Calculated properties

HSE06 predicts that LaMgZn$_2$ (space group Amm2, No. 38) (remark: without LO-TO splitting) has a top zone-centre optical mode of 191 cm-1.

PET-OMat-S (machine-learned potential) predicts that AgAlTe$_2$ (space group P-4m2, No. 115) (remark: without LO-TO splitting) has a top zone-centre optical mode of 328 cm-1.